Computed values

Within r2SCAN+rVV10, a freestanding polar orthorhombic (Pmn2_1) HfO2 (101) slab with 6 cation layers (indexing cell: 3.4 × 5.1 × 3.8 Å, positive face: added F⁻, negative face: F replacing O, coverage per face: 1 per 26 Å² cell) (remark: not checked against measurements; it may have no barrier to the lower form; only metastable; the k-mesh can miss a band edge) is found to have an electron affinity (from the bulk band edge, polarization's positive face) of 2.70 eV and an electron affinity (from the bulk band edge, polarization's negative face) of 2.68 eV.